Relaxed structures from a DFT study of these cases:
- an O vacancy with added H near the interface of HfO2/SiO2 on Si(001) (model 2)
- an O vacancy near the interface of HfO2/SiO2 on Si(001) (model 2)

They can include metastable forms and reference structures, such as a clean host or a free molecule. Learned potentials proposed many of the starting structures, and made any amorphous part.

A periodic cell (H5Hf33O129Si122, net moment 1 μB), relaxed in r2SCAN:
289
Lattice="10.8885 0 0 0 10.8885 0 -0.2638 -0.329 39.0348" pbc="T T T"
O 2.734 8.049 0.243
O 7.942 7.974 0.181
O 2.655 2.561 0.336
Si 9.014 9.164 0.544
Si 7.343 1.613 0.626
Si 1.641 6.875 0.578
Si 1.565 1.409 0.719
Si 8.963 3.423 0.706
Si 6.832 6.868 0.664
Si 3.837 9.171 0.722
Si 3.736 3.698 0.78
Si 10.766 8.005 1.718
Si 5.451 2.507 1.839
Si 10.76 2.514 1.943
Si 8.017 5.222 1.893
Si 2.661 10.71 2.019
Si 8.081 10.744 2.03
Si 2.607 5.295 2.054
Si 5.358 8.016 2.067
Si 9.451 6.62 3.186
Si 1.209 9.319 3.243
Si 4.08 1.186 3.297
Si 1.195 3.923 3.33
Si 6.683 3.901 3.304
Si 9.508 1.132 3.377
Si 4.011 6.612 3.388
Si 6.687 9.417 3.388
Si 8.083 2.54 4.645
Si 2.65 2.553 4.622
Si 2.591 7.99 4.646
Si 8.101 7.982 4.616
Si 5.353 5.232 4.713
Si 10.747 5.293 4.669
Si 10.832 10.654 4.71
Si 5.333 10.735 4.752
Si 1.314 1.167 6.008
Si 6.731 1.207 6.047
Si 9.408 3.91 6.032
Si 1.252 6.63 6.021
Si 6.734 6.623 6.008
Si 3.944 9.341 6.043
Si 9.438 9.316 6.043
Si 3.977 3.89 6.053
Si 10.805 2.523 7.345
Si 5.37 2.552 7.409
Si 2.611 5.27 7.383
Si 8.063 5.274 7.405
Si 5.338 7.965 7.364
Si 10.799 7.969 7.408
Si 2.62 10.705 7.42
Si 8.074 10.705 7.381
Si 4.016 1.17 8.742
Si 9.443 1.175 8.737
Si 1.254 3.891 8.716
Si 6.706 9.326 8.717
Si 6.716 3.922 8.788
Si 3.974 6.622 8.76
Si 9.432 6.622 8.768
Si 1.249 9.339 8.782
Si 2.639 2.543 10.052
Si 8.127 2.566 10.12
Si 10.777 5.224 10.093
Si 5.329 5.269 10.139
Si 2.622 7.987 10.146
Si 8.07 8.002 10.11
Si 5.366 10.678 10.082
Si 10.737 10.671 10.13
Si 1.263 1.174 11.361
Si 6.754 1.155 11.394
Si 3.959 3.881 11.471
Si 1.208 6.592 11.45
Si 6.721 6.643 11.464
Si 4.019 9.357 11.489
Si 9.482 3.907 11.552
Si 9.368 9.342 11.569
Si 5.387 2.46 12.73
Si 2.584 10.745 12.745
Si 0.048 2.509 12.83
Si 2.573 5.256 12.812
Si 8.016 -0.102 12.927
Si 8.047 5.283 12.867
Si 10.698 7.868 12.87
Si 5.422 8.026 12.857
Si 1.281 9.267 14.027
Si 3.942 1.217 14.109
Si 6.675 3.844 14.088
Si 4.028 6.596 14.076
Si 9.566 1.191 14.196
Si 1.334 3.867 14.301
Si 6.632 9.463 14.346
Si 9.296 6.591 14.396
Si 4.979 4.862 15.3
Si 2.79 8.092 15.347
Si 3.382 3.105 15.435
Si 10.706 10.416 15.401
Si 10.372 4.77 15.495
Si 4.819 10.489 15.579
Si 8.257 8.413 15.688
O 3.803 9.244 15.949
O 9.541 9.388 15.957
Si 9.39 2.621 16.055
O 1.983 7.287 16.512
H 0.501 0.069 16.605
H 5.319 5.227 16.705
H 10.649 2.29 16.803
O 0.206 5.254 16.886
O 5.015 0.36 17.02
O 3.802 2.701 16.998
O 8.169 2.17 17.065
O 7.56 8.328 17.187
Si 1.098 6.409 17.527
Si 4.653 1.676 17.916
O 0.044 7.416 18.223
O 7.626 -0.124 18.418
Si 7.649 1.524 18.463
O 2.109 5.631 18.54
O 6.098 2.061 18.581
Si 7.588 9.151 18.593
O 3.891 7.453 19.07
O 3.603 1.519 19.172
O 8.897 8.659 19.425
O 4.119 9.977 19.422
O 6.321 8.613 19.49
O 8.628 2.031 19.649
Si 10.346 7.946 19.619
Si 3.055 6.21 19.704
Si 4.748 8.568 19.877
Si 3.631 0.357 20.265
O 4.161 5.196 20.271
O 0.567 8.826 20.331
O 10.458 3.834 20.606
O 9.959 6.631 20.562
O 6.771 5.844 20.775
Si 9.653 2.424 20.869
O 2.008 6.607 20.911
O 2.228 -0.081 20.995
O 10.741 1.184 21.044
Si 5.41 5.15 21.299
O 4.268 8.382 21.436
O 4.596 0.708 21.498
O 5.578 3.6 21.687
Hf 8.263 6.738 21.706
Hf 1.955 8.544 21.746
O 7.006 10.509 21.728
Hf 0.254 5.288 21.842
Si 1.023 0.58 21.971
O 8.787 2.47 22.248
O 9.128 8.669 22.241
Si 5.715 0.256 22.529
O 6.843 8 22.657
Si 7.733 9.398 22.675
O 0.684 10.051 22.735
O 9.201 5.485 22.828
O 5.086 5.794 22.815
O 1.669 1.623 22.975
O 0.578 7.398 22.997
O 0.013 3.768 23.095
O 2.056 5.073 23.142
O 6.103 1.529 23.471
O 2.938 8.236 23.549
Hf 5.423 3.556 23.628
Hf 4.939 7.751 23.637
O 5.42 10.021 23.697
Hf 9.139 3.38 23.964
Hf 10.373 8.908 24.068
O 8.181 10.105 24.063
Hf 1.641 3.247 24.15
O 3.699 2.828 24.324
O 7.211 4.027 24.297
Hf 1.969 6.607 24.491
O 8.957 7.766 25.015
Hf 6.712 0.401 25.235
O -0.11 2.456 25.236
O 3.831 6.565 25.187
O 8.28 1.895 25.291
O 6.161 7.527 25.301
O 0.661 5.262 25.37
O 0.096 10.298 25.448
O 0.668 7.87 25.644
O 5.224 4.363 25.881
O 9.109 4.521 25.948
Hf 9.984 6.377 26.149
O 5.847 1.946 26.165
O 2.07 3.381 26.168
Hf 9.821 0.867 26.302
Hf 3.928 2.704 26.434
Hf 7.18 3.611 26.413
Hf 7.491 8.569 26.489
O 5.736 10.033 26.45
O 8.234 10.495 26.548
Hf 5.173 6.28 26.762
Hf 0.244 3.742 27.048
O 3.317 0.905 27.198
Hf 1.236 9.484 27.182
O 3.11 8.739 27.289
O 6.857 5.246 27.544
O 8.954 7.557 27.517
O 9.738 2.361 27.7
O 0.062 0.084 27.906
O -0.139 5.591 27.89
O 6.235 7.773 27.87
Hf 4.527 10.084 28.143
O 3.823 6.124 28.243
O 7.253 2.805 28.314
O 3.865 3.396 28.343
O 1.126 2.719 28.537
O 0.757 8.083 28.513
O 6.47 10.083 29.101
Hf 2.839 1.737 29.155
Hf 2.734 7.629 29.245
O 2.363 10.237 29.181
Hf 9.932 7.143 29.317
O 4.646 0.841 29.376
Hf 10.486 1.398 29.459
Hf 7.173 4.5 29.534
O 8.612 0.735 29.623
Hf 6.618 1.273 29.566
O 4.423 8.585 29.671
O 8.886 5.448 29.752
Hf 6.374 8.092 29.927
Hf 4.11 4.677 30.006
O 5.906 6.002 30.002
O 8.517 8.394 30.112
O 5.672 3.174 30.27
O 1.433 1.252 30.521
O 2.695 5.97 30.507
O 2.909 3.183 30.825
O 10.492 10.43 30.795
O -0.163 6.46 31.023
O 10.468 2.856 31.051
O 1.866 8.22 31.054
Hf 1.626 10.19 31.181
Hf 8.514 10.293 31.239
O 7.852 3.816 31.381
O 7.029 1.104 31.504
Hf 9.699 4.73 31.582
O 6.747 9.214 31.682
Hf 1.367 2.715 32.032
O 3.379 10.419 32.045
O 4.935 4.704 32.146
Hf 1.564 6.534 32.246
Hf 6.157 2.857 32.325
O 0.811 4.59 32.484
O 5.41 7.393 32.557
O 1.112 0.717 32.911
O 4.731 1.594 32.926
Si 4.755 5.992 33.145
Si 6.177 8.72 33.127
O 8.854 10.333 33.213
Si 4.191 0.129 33.295
O 9.007 5.403 33.288
O 3.195 6.26 33.355
O 0.595 7.618 33.587
O 5.269 9.891 33.769
O 7.404 8.414 34.149
O 6.608 3.339 34.176
Si 1.655 0.907 34.424
O 1.58 2.607 34.376
O 5.625 5.772 34.479
O 3.142 0.334 34.56
Si 8.548 9.524 34.583
Si 9.249 5.159 34.854
O 10.188 3.818 34.997
Si 0.05 7.653 35.091
Si 6.416 4.555 35.198
O 9.914 8.906 35.22
Si 0.799 3.565 35.521
O 10.058 6.367 35.525
O 0.737 0.391 35.635
O 1.638 4.9 35.743
O 7.886 5.006 35.7
O 7.893 10.384 35.81
O 1.345 7.55 36.102
O 5.494 4.251 36.489
Si 1.936 6.166 36.732
O 0.728 2.661 36.859
O 3.553 6.175 36.919
Si 0.218 1.123 36.995
O 9.507 1.078 37.093
Si 8.338 -0.033 37.287
Si 4.684 5.174 37.535
O 7.106 0.659 38.107
O 1.149 5.867 38.136
O 8.983 9.634 38.165
O 0.843 0.44 38.313
H 9.075 3.482 38.356
O 5.754 6.047 38.377
O 3.927 4.102 38.454
H 4.205 9.434 38.549

A periodic cell (H5Hf33O129Si122, net moment 1 μB), relaxed in r2SCAN:
289
Lattice="10.8885 0 0 0 10.8885 0 -0.2638 -0.329 39.0348" pbc="T T T"
O 7.949 7.98 0.196
O 2.665 2.569 0.349
O 2.741 8.057 0.254
Si 7.352 1.62 0.643
Si 1.648 6.884 0.595
Si 9.021 9.169 0.563
Si 1.573 1.418 0.736
Si 8.97 3.43 0.727
Si 6.837 6.874 0.682
Si 3.843 9.179 0.743
Si 3.746 3.705 0.799
Si 10.774 8.013 1.741
Si 5.461 2.515 1.862
Si 8.024 5.23 1.914
Si 10.769 2.522 1.962
Si 2.668 10.718 2.04
Si 8.09 10.751 2.048
Si 2.616 5.303 2.07
Si 5.365 8.024 2.087
Si 9.459 6.627 3.21
Si 4.088 1.194 3.32
Si 6.694 3.909 3.331
Si 1.217 9.329 3.269
Si 9.517 1.141 3.397
Si 1.205 3.932 3.35
Si 4.019 6.62 3.41
Si 6.696 9.425 3.408
Si 2.66 2.564 4.645
Si 8.11 7.993 4.64
Si 8.097 2.547 4.673
Si 5.362 5.243 4.738
Si 10.758 5.301 4.693
Si 2.601 7.999 4.673
Si 10.84 10.668 4.736
Si 5.343 10.744 4.776
Si 1.324 1.181 6.036
Si 1.262 6.638 6.048
Si 6.744 6.635 6.035
Si 6.741 1.216 6.074
Si 3.986 3.901 6.079
Si 9.426 3.917 6.064
Si 3.956 9.349 6.071
Si 9.445 9.33 6.068
Si 10.829 2.54 7.388
Si 5.38 2.564 7.435
Si 2.624 5.282 7.415
Si 8.072 5.282 7.428
Si 5.35 7.977 7.399
Si 10.807 7.981 7.43
Si 2.63 10.717 7.446
Si 8.083 10.716 7.415
Si 4.024 1.184 8.768
Si 9.457 1.189 8.767
Si 1.282 3.909 8.771
Si 6.724 3.935 8.816
Si 3.988 6.628 8.796
Si 9.441 6.631 8.786
Si 1.26 9.347 8.804
Si 6.715 9.34 8.758
Si 2.678 2.558 10.108
Si 8.145 2.591 10.144
Si 10.786 5.253 10.126
Si 8.076 7.996 10.135
Si 5.369 10.701 10.116
Si 5.341 5.276 10.179
Si 2.632 7.997 10.173
Si 10.749 10.676 10.151
Si 1.273 1.185 11.381
Si 6.771 1.179 11.415
Si 1.223 6.61 11.494
Si 6.73 6.648 11.509
Si 4.018 9.373 11.517
Si 4.014 3.878 11.551
Si 9.488 3.946 11.586
Si 9.382 9.331 11.577
Si 0.044 2.533 12.826
Si 5.479 2.485 12.83
Si 2.574 5.248 12.845
Si 2.589 10.766 12.768
Si 8.071 5.309 12.934
Si 10.722 7.908 12.915
Si 5.419 8.039 12.871
Si 8.029 10.772 12.903
Si 3.974 1.214 14.125
Si 4.021 6.61 14.09
Si 1.244 9.363 14.098
Si 9.514 1.24 14.157
Si 1.352 3.829 14.329
Si 6.799 3.846 14.28
Si 6.626 9.482 14.348
Si 9.323 6.652 14.447
Si 10.225 4.623 15.25
Si 4.989 4.9 15.338
Si 2.76 8.109 15.329
Si 3.42 3.11 15.421
Si 10.646 10.549 15.457
Si 8.58 2.872 15.555
Si 4.802 10.466 15.594
Si 8.269 8.478 15.693
O 3.783 9.221 16.001
O 9.516 9.489 16.037
O 1.898 7.211 16.434
H 0.423 0.262 16.649
H 5.263 5.266 16.76
O 5.019 0.347 17.033
O 8.265 2.121 17.009
O 3.796 2.703 17.002
O 0.158 5.087 16.969
O 7.548 8.335 17.182
H 0.34 4.286 17.486
Si 1.075 6.405 17.52
Si 4.669 1.682 17.899
O -0.039 7.353 18.173
O 7.624 -0.115 18.419
Si 7.674 1.534 18.4
O 6.13 2.096 18.515
O 2.069 5.611 18.528
Si 7.567 9.16 18.579
O 3.86 7.43 19.035
O 3.639 1.528 19.176
O 8.868 8.648 19.424
O 4.061 9.956 19.385
O 6.288 8.623 19.466
O 8.645 2.054 19.594
Si 10.311 7.925 19.59
Si 3.041 6.192 19.692
Si 4.715 8.558 19.838
Si 3.618 0.343 20.24
O 4.147 5.177 20.247
O 0.573 8.785 20.261
O 9.943 6.612 20.539
O 10.475 3.835 20.563
Si 9.648 2.432 20.833
O 6.756 5.822 20.76
O 1.992 6.582 20.892
O 2.205 -0.079 20.963
O 10.728 1.187 21.026
Si 5.393 5.133 21.285
O 4.237 8.365 21.398
O 4.581 0.66 21.483
O 5.551 3.583 21.674
Hf 8.248 6.72 21.688
Hf 1.939 8.534 21.718
O 7.002 10.489 21.711
Hf 0.247 5.284 21.839
Si 1.007 0.574 21.95
O 8.771 2.491 22.204
O 9.119 8.647 22.223
Si 5.707 0.228 22.51
O 6.832 7.982 22.638
Si 7.726 9.378 22.658
O 0.664 10.033 22.694
O 9.196 5.474 22.812
O 5.068 5.785 22.795
O 1.654 1.602 22.967
O 0.567 7.385 22.971
O 0.006 3.745 23.064
O 2.044 5.062 23.126
O 6.093 1.506 23.446
O 2.925 8.222 23.519
Hf 5.414 3.527 23.616
Hf 4.928 7.738 23.623
O 5.414 9.995 23.68
Hf 9.129 3.37 23.94
O 8.177 10.09 24.043
Hf 1.63 3.235 24.136
Hf 10.362 8.898 24.054
O 3.685 2.814 24.31
O 7.202 4.014 24.274
Hf 1.959 6.599 24.474
O 8.949 7.755 24.998
Hf 6.707 0.391 25.218
O -0.118 2.45 25.219
O 3.82 6.564 25.172
O 8.276 1.883 25.266
O 0.648 5.252 25.346
O 6.152 7.52 25.287
O 0.089 10.29 25.428
O 0.66 7.861 25.622
O 5.215 4.36 25.864
O 9.098 4.513 25.925
O 5.838 1.946 26.126
Hf 9.975 6.367 26.134
O 2.062 3.377 26.152
Hf 9.815 0.859 26.288
Hf 3.92 2.701 26.425
Hf 7.172 3.607 26.395
O 5.73 10.031 26.438
Hf 7.483 8.56 26.477
O 8.228 10.487 26.53
Hf 5.164 6.276 26.752
Hf 0.236 3.733 27.035
O 3.316 0.904 27.189
Hf 1.23 9.478 27.172
O 3.104 8.737 27.275
O 6.85 5.241 27.526
O 8.948 7.551 27.501
O 9.73 2.354 27.685
O 0.054 0.077 27.891
O -0.146 5.58 27.871
O 6.229 7.768 27.858
Hf 4.52 10.081 28.134
O 3.816 6.123 28.231
O 7.238 2.797 28.294
O 3.86 3.396 28.332
O 1.12 2.709 28.521
O 0.75 8.074 28.496
Hf 2.837 1.737 29.149
O 6.463 10.08 29.088
Hf 2.727 7.63 29.238
O 2.354 10.227 29.17
Hf 9.923 7.141 29.307
O 4.64 0.836 29.37
Hf 10.482 1.391 29.45
Hf 7.168 4.494 29.52
O 8.607 0.733 29.613
Hf 6.612 1.269 29.559
O 8.881 5.443 29.736
O 4.419 8.582 29.661
Hf 6.371 8.092 29.919
Hf 4.106 4.676 29.999
O 5.904 5.999 29.987
O 8.513 8.393 30.099
O 5.668 3.171 30.259
O 1.432 1.249 30.513
O 2.692 5.971 30.497
O 2.903 3.183 30.814
O 10.487 10.434 30.788
O 10.465 2.851 31.041
O -0.168 6.457 31.01
O 1.855 8.219 31.043
Hf 1.621 10.188 31.178
Hf 8.509 10.299 31.243
O 7.849 3.812 31.366
O 7.03 1.102 31.497
Hf 9.696 4.726 31.57
O 6.748 9.214 31.673
Hf 1.363 2.713 32.027
O 3.375 10.415 32.036
O 4.934 4.705 32.134
Hf 1.558 6.534 32.24
Hf 6.154 2.86 32.32
O 0.808 4.588 32.471
O 5.415 7.393 32.545
O 1.111 0.718 32.91
O 4.727 1.592 32.905
Si 4.756 5.994 33.134
Si 6.179 8.72 33.121
O 8.848 10.338 33.214
Si 4.189 0.129 33.284
O 9.006 5.395 33.276
O 3.195 6.263 33.338
O 0.597 7.618 33.582
O 5.269 9.892 33.757
O 7.404 8.419 34.145
O 6.592 3.341 34.171
Si 1.657 0.912 34.425
O 1.579 2.612 34.371
O 3.145 0.339 34.549
O 5.621 5.774 34.469
Si 8.548 9.529 34.589
Si 9.249 5.158 34.845
O 10.191 3.821 34.99
Si 0.052 7.654 35.088
Si 6.409 4.559 35.197
O 9.919 8.909 35.211
Si 0.801 3.57 35.523
O 10.053 6.371 35.512
O 0.748 0.394 35.64
O 1.637 4.905 35.75
O 7.884 5.005 35.686
O 7.897 10.381 35.821
O 1.345 7.549 36.099
O 5.493 4.265 36.492
Si 1.937 6.17 36.744
O 0.73 2.664 36.858
O 3.554 6.177 36.928
Si 0.226 1.125 37.005
O 9.515 1.075 37.093
Si 8.345 -0.033 37.301
Si 4.689 5.181 37.55
O 7.117 0.666 38.12
O 1.151 5.88 38.148
O 8.989 9.634 38.177
O 0.853 0.452 38.324
H 9.082 3.487 38.375
O 5.761 6.054 38.389
O 3.938 4.104 38.467
H 4.211 9.443 38.57

A periodic cell (H5Hf33O129Si122, charge +1), relaxed in r2SCAN:
289
Lattice="10.8885 0 0 0 10.8885 0 -0.2638 -0.329 39.0348" pbc="T T T"
O 7.949 7.975 0.199
O 2.738 8.056 0.257
O 2.663 2.566 0.351
Si 7.351 1.616 0.634
Si 1.647 6.88 0.585
Si 9.02 9.166 0.554
Si 1.571 1.414 0.727
Si 8.968 3.428 0.718
Si 6.835 6.87 0.675
Si 3.842 9.177 0.735
Si 3.746 3.703 0.79
Si 10.773 8.009 1.732
Si 5.46 2.511 1.854
Si 8.022 5.226 1.908
Si 10.767 2.519 1.954
Si 2.666 10.716 2.033
Si 8.088 10.748 2.042
Si 2.614 5.3 2.062
Si 5.363 8.02 2.08
Si 9.458 6.624 3.201
Si 4.086 1.19 3.311
Si 1.202 3.929 3.341
Si 6.691 3.905 3.324
Si 1.215 9.325 3.259
Si 9.514 1.138 3.389
Si 4.016 6.617 3.401
Si 6.693 9.421 3.4
Si 2.656 2.56 4.635
Si 8.107 7.989 4.63
Si 8.094 2.542 4.665
Si 5.358 5.239 4.729
Si 10.756 5.297 4.685
Si 2.598 7.996 4.662
Si 10.837 10.663 4.726
Si 5.34 10.739 4.767
Si 1.32 1.177 6.024
Si 1.26 6.635 6.039
Si 6.74 6.63 6.024
Si 6.737 1.21 6.065
Si 3.982 3.897 6.069
Si 9.422 3.912 6.053
Si 3.953 9.344 6.061
Si 9.441 9.325 6.058
Si 10.824 2.534 7.377
Si 5.375 2.557 7.424
Si 2.621 5.278 7.405
Si 8.067 5.276 7.416
Si 5.347 7.971 7.387
Si 10.804 7.978 7.419
Si 2.626 10.713 7.434
Si 8.078 10.709 7.405
Si 6.709 9.334 8.748
Si 4.018 1.179 8.758
Si 9.45 1.184 8.756
Si 1.275 3.904 8.758
Si 6.719 3.928 8.804
Si 3.987 6.624 8.786
Si 9.436 6.626 8.772
Si 1.254 9.346 8.794
Si 2.671 2.555 10.097
Si 8.13 2.576 10.135
Si 10.781 5.25 10.115
Si 8.075 7.99 10.125
Si 5.361 10.694 10.106
Si 10.742 10.675 10.145
Si 5.338 5.266 10.173
Si 2.629 7.996 10.159
Si 1.27 1.183 11.373
Si 6.759 1.167 11.414
Si 4.006 3.87 11.543
Si 1.22 6.61 11.475
Si 6.73 6.641 11.499
Si 4.013 9.365 11.508
Si 9.477 3.933 11.563
Si 9.376 9.326 11.569
Si 0.035 2.524 12.82
Si 5.459 2.468 12.829
Si 2.573 5.259 12.828
Si 2.582 10.759 12.766
Si 8.053 5.293 12.923
Si 10.728 7.907 12.902
Si 5.415 8.029 12.867
Si 8.013 10.758 12.899
Si 3.953 1.206 14.132
Si 9.502 1.227 14.149
Si 4.011 6.612 14.087
Si 1.237 9.363 14.096
Si 6.762 3.841 14.278
Si 1.333 3.856 14.313
Si 9.33 6.641 14.428
Si 6.618 9.464 14.351
Si 4.957 4.899 15.343
Si 2.739 8.097 15.333
Si 3.393 3.102 15.44
Si 10.277 4.675 15.39
Si 10.639 10.543 15.46
Si 8.548 2.852 15.552
Si 4.787 10.455 15.613
Si 8.255 8.457 15.706
O 3.764 9.208 16.004
O 9.512 9.463 16
O 1.852 7.162 16.397
H 0.401 0.251 16.661
H 5.222 5.251 16.768
O 5.009 0.345 17.038
O 8.297 2.162 17.026
O 3.807 2.701 17.001
O 0.116 5.075 17.034
O 7.543 8.332 17.187
Si 1.085 6.414 17.563
H -0.076 4.468 17.771
Si 4.674 1.682 17.914
O -0.038 7.343 18.206
O 7.63 -0.103 18.382
Si 7.688 1.542 18.413
O 6.144 2.106 18.492
O 2.09 5.609 18.531
Si 7.567 9.173 18.585
O 3.857 7.444 19.017
O 3.65 1.544 19.186
O 8.883 8.683 19.404
O 4.053 9.974 19.366
O 6.281 8.645 19.453
O 8.661 2.058 19.594
Si 10.305 7.939 19.627
Si 3.058 6.207 19.706
Si 4.704 8.577 19.829
Si 3.616 0.349 20.247
O 4.175 5.203 20.247
O 0.58 8.796 20.266
O 10.466 3.87 20.526
O 9.923 6.624 20.559
Si 9.657 2.463 20.845
O 6.783 5.819 20.785
O 1.995 6.591 20.887
O 2.202 -0.065 20.959
O 10.738 1.22 21.043
Si 5.406 5.149 21.309
O 4.226 8.384 21.383
O 4.592 0.655 21.479
O 5.543 3.595 21.69
Hf 1.943 8.544 21.737
O 7.006 10.478 21.692
Hf 8.256 6.705 21.754
Hf 0.265 5.291 21.864
Si 1.014 0.586 21.963
O 8.76 2.531 22.195
O 9.127 8.639 22.208
Si 5.72 0.221 22.504
Si 7.744 9.384 22.649
O 6.843 7.989 22.658
O 0.664 10.04 22.692
O 5.077 5.815 22.802
O 9.242 5.469 22.863
O 1.682 1.592 22.985
O 0.033 3.703 23.019
O 0.576 7.392 22.97
O 2.046 5.075 23.125
O 6.118 1.5 23.429
O 2.935 8.231 23.524
Hf 5.436 3.498 23.633
Hf 4.94 7.743 23.65
O 5.433 9.995 23.68
Hf 9.156 3.382 23.949
O 8.218 10.117 24.013
Hf 1.646 3.24 24.138
Hf 10.363 8.913 24.069
O 3.691 2.813 24.31
O 7.222 4.021 24.269
Hf 1.964 6.61 24.486
O 8.949 7.77 25
Hf 6.73 0.392 25.214
O -0.101 2.461 25.218
O 3.825 6.573 25.181
O 8.293 1.888 25.26
O 0.64 5.253 25.324
O 6.16 7.523 25.303
O 0.107 10.299 25.431
O 0.662 7.865 25.622
O 5.226 4.362 25.86
O 9.105 4.517 25.927
O 5.845 1.957 26.084
Hf 9.977 6.374 26.134
O 2.078 3.402 26.152
Hf 9.829 0.867 26.29
Hf 3.926 2.697 26.431
Hf 7.183 3.613 26.394
O 5.747 10.039 26.44
Hf 7.478 8.563 26.507
O 8.245 10.485 26.516
Hf 5.168 6.27 26.764
Hf 0.249 3.741 27.039
O 3.322 0.9 27.182
Hf 1.245 9.49 27.188
O 3.114 8.728 27.282
O 6.86 5.244 27.527
O 8.949 7.548 27.506
O 9.737 2.364 27.683
O 0.058 0.085 27.893
O -0.129 5.59 27.864
O 6.216 7.769 27.874
Hf 4.532 10.069 28.139
O 3.818 6.11 28.236
O 7.233 2.792 28.285
O 3.872 3.385 28.335
O 1.131 2.708 28.518
O 0.754 8.081 28.5
O 6.472 10.07 29.093
Hf 2.841 1.726 29.151
Hf 2.73 7.616 29.24
O 2.358 10.239 29.161
Hf 9.926 7.142 29.314
O 4.647 0.829 29.364
Hf 10.484 1.396 29.453
Hf 7.176 4.488 29.522
O 8.611 0.731 29.605
Hf 6.617 1.265 29.559
O 8.893 5.436 29.73
O 4.416 8.577 29.671
Hf 6.365 8.082 29.945
Hf 4.11 4.664 30.005
O 5.909 5.988 29.989
O 8.509 8.383 30.109
O 5.677 3.162 30.262
O 1.431 1.247 30.513
O 2.696 5.963 30.5
O 2.91 3.171 30.817
O 10.489 10.431 30.784
O 10.469 2.853 31.041
O -0.163 6.458 31.013
O 1.86 8.217 31.04
Hf 1.621 10.187 31.179
Hf 8.512 10.297 31.241
O 7.855 3.813 31.367
O 7.042 1.1 31.496
Hf 9.701 4.727 31.572
O 6.746 9.225 31.678
Hf 1.366 2.71 32.028
O 3.376 10.42 32.033
O 4.936 4.696 32.135
Hf 1.564 6.533 32.242
Hf 6.162 2.852 32.323
O 0.815 4.587 32.474
O 5.437 7.382 32.523
O 1.108 0.713 32.908
O 4.745 1.58 32.917
Si 4.765 5.991 33.127
Si 6.181 8.715 33.122
O 8.854 10.334 33.212
Si 4.19 0.121 33.288
O 9.011 5.396 33.278
O 3.208 6.274 33.334
O 0.602 7.619 33.583
O 5.256 9.871 33.763
O 7.407 8.415 34.145
O 6.603 3.343 34.171
Si 1.655 0.906 34.422
O 1.579 2.606 34.37
O 3.142 0.333 34.55
O 5.628 5.777 34.466
Si 8.552 9.525 34.584
Si 9.253 5.158 34.847
O 10.192 3.819 34.993
Si 0.055 7.653 35.087
Si 6.416 4.562 35.192
O 9.92 8.907 35.215
Si 0.802 3.565 35.52
O 10.061 6.368 35.515
O 0.743 0.39 35.638
O 1.642 4.9 35.747
O 7.888 5.008 35.69
O 7.899 10.381 35.816
O 1.348 7.549 36.101
O 5.497 4.265 36.487
Si 1.938 6.167 36.736
O 0.733 2.661 36.858
O 3.554 6.177 36.93
Si 0.225 1.123 36.998
O 9.514 1.076 37.099
Si 8.344 -0.034 37.292
Si 4.689 5.179 37.541
O 7.114 0.661 38.118
O 1.152 5.874 38.144
O 8.986 9.634 38.175
O 0.851 0.447 38.32
H 9.082 3.49 38.37
O 5.759 6.05 38.388
O 3.942 4.101 38.463
H 4.211 9.442 38.564
